Calculated properties

Crystal	Space group	Functional	Result
trigonal Al2PAs	No. 156	PBE+D3(BJ)-ATM	mean electronic relative permittivity 8.737; long-wavelength refractive index (mean over directions) 2.956
orthorhombic In2ZnS4	No. 40	PET-OMat-S (machine-learned potential)	shear modulus (Hill average) 18.67 GPa; Young's modulus (Hill average) 46.95 GPa; highest zone-centre vibration of the computed cell 317.4 cm⁻¹; energy relative to the I-4 order 12.57 meV/atom; Poisson's ratio (Hill average) 0.257; longitudinal speed of sound in a polycrystal 3.774 km/s